r²SCAN+rVV10 predicts that tetragonal germanium(IV) sulfide (P4_2/nmc) (treated as non-magnetic) has a ρ of 3.41 g/cm³ and an atomisation energy per atom of 3.78 eV per atom. Experimentally, GeS2 (phase not stated) has a density of 2.9 g/cm³ and a cohesive energy of 3.63 eV per atom (heats of formation).
r²SCAN+rVV10 gives the (101) face of tetragonal Ga2KSbSe2 (P-4m2) a surface energy σ of 0.5 J m⁻².
r²SCAN+rVV10 gives triclinic Sb2SiS5 (P1) a net spin moment of 0.0 μ_B/atom.
DFT-r2SCAN gives HgW4O12 (Im-3m) a mean atomic volume of 13 A^3/atom.
r²SCAN+U predicts that orthorhombic MnBaO2 (Pnma) has a formation energy per atom of -2.5 eV per atom.
DFT-r2SCAN predicts that monoclinic Cr3MgS4 (C2/c) has a ρ of 3.79 g/cm³ and an atomisation energy per atom of 4.03 eV per atom.
DFT-HSE06 gives anatase-type zirconium dioxide a calculated bandgap energy of 5.5 eV. Measurements on ZrO2 (phase not stated) find a band gap of 5.7 eV (approximate).
DFT-r2SCAN predicts that Mn2Ti3N5 (P4/mmm) has a maximum local moment m_max of 3.39 μ_B, a saturation magnetisation μ_0M_s of 0.22 T, an abs((N_↑ − N_↓)/(N_↑ + N_↓)) at EF of 6 % and a FM stabilisation energy against the most favourable competing order of -35 meV per magnetic atom.
DFT-r2SCAN gives monoclinic TaTiLaN4 (P2_1/c) a formation energy per atom of -1.5 eV per atom.
DFT-HSE06 gives cubic ordered Cs0.5Li0.5Ge (Fd-3m) a calculated Eg (direct) of 0.97 eV and a calculated Eg (with SOC) of 0.97 eV.
DFT-r2SCAN gives orthorhombic FeMn (Imma) a calculated bandgap energy of 0.0 eV.
DFT-r2SCAN predicts that orthorhombic FeCoNiCuSr2N4 (Pccm) has a maximum local moment m_max of 2.93 μ_B, a saturation magnetisation μ_0M_s of 0.00 T, an abs((N_↑ − N_↓)/(N_↑ + N_↓)) at EF of 0.00 % and a FM stabilisation energy against the most favourable competing order of -229 meV per magnetic atom.
DFT-r2SCAN predicts that CaCdSe2 (Pnma) has a net spin moment of 0.0 μ_B/atom.
r²SCAN+rVV10 predicts that ZnTiSb2O6 (R3) has a ρ of 5.71 g/cm³, an E_compound − E_competing phases of 80 meV atom⁻¹ and an atomisation energy per atom of 4.93 eV per atom.
r²SCAN+rVV10 predicts that trigonal HfNiBeS4 (P3m1) has a ρ of 5.07 g/cm³, an E_compound − E_competing phases of 43 meV atom⁻¹, an atomisation energy per atom of 5.20 eV per atom and an electronic DOS g(EF) of 0.12 per eV per atom.
DFT-r2SCAN predicts that monoclinic ZnSrTe2 (P2_1/c) has a net spin moment of 0.0 μ_B/atom.
DFT-r2SCAN gives hexagonal Ti3LaBa2H3O6 (P6_3/mmc) (treated as non-magnetic) a mean atomic volume of 13 A^3/atom.
DFT-r2SCAN gives tetragonal Pt4Fe2ReW (P4/mmm) a net spin moment of 0.0 μ_B/atom.
DFT-r2SCAN predicts that orthorhombic FeReSi (Ama2) has a mean atomic volume of 12 A^3/atom.
r²SCAN+rVV10 predicts that cristobalite-type BAsO4 (I-4) has a formation energy per atom of -1.9 eV per atom.
r²SCAN+rVV10 gives orthorhombic Mg5CBi2 (Pnma) a mean atomic volume of 22 A^3/atom.
DFT-r2SCAN gives NbMn3C (P4/nmm) a ρ of 6.82 g/cm³, an E_compound − E_competing phases of 21 meV atom⁻¹, an atomisation energy per atom of 4.99 eV per atom and an electronic DOS g(EF) of 0.69 per eV per atom.
DFT-r2SCAN gives cubic NiTa2H3 (Fd-3m) a ρ of 12.91 g/cm³, an E_compound − E_competing phases of 133 meV atom⁻¹, an atomisation energy per atom of 4.67 eV per atom and an electronic DOS g(EF) of 0.30 per eV per atom.
r²SCAN+U gives monoclinic Fe12V5O30P (C2) a ρ of 4.11 g/cm³.
DFT-r2SCAN predicts that h-ditungsten trinitride has a ρ of 11.80 g/cm³, an atomisation energy per atom of 6.25 eV per atom and an electronic DOS g(EF) of 0.371 per eV per atom.
DFT-r2SCAN gives hexagonal FeRe2B (P6_3/mmc) a ρ of 14.63 g/cm³, an E_compound − E_competing phases of 366 meV atom⁻¹, an atomisation energy per atom of 6.33 eV per atom and an electronic DOS g(EF) of 0.53 per eV per atom.
DFT-PBEsol gives orthorhombic Cu2CoBa2N2 (Cmce) a G-modulus of 25 GPa and a tensile modulus of 67 GPa.
DFT-HSE06 gives hexagonal Be5CaP4 (P6_3mc) a calculated Eg (direct) of 1.77 eV.
PBE0 predicts that Sr2CaHf3(BO3)6 (R3) has a calculated bandgap energy of 7.7 eV.
DFT-r2SCAN predicts that tetragonal Be3Ni6MnSi2 (P4/mmm) has an incompressibility of 189 GPa.
DFT-r2SCAN gives cubic WZr2N4 (Fd-3m) a ρ of 7.85 g/cm³, an atomisation energy per atom of 6.73 eV per atom and an electronic DOS g(EF) of 0.26 per eV per atom.
r²SCAN+rVV10 predicts that FeP3N6 (Pna21) has a maximum local moment m_max of 3.66 μ_B, a saturation magnetisation μ_0M_s of 0.00 T and a FM stabilisation energy against the most favourable competing order of -45 meV per magnetic atom.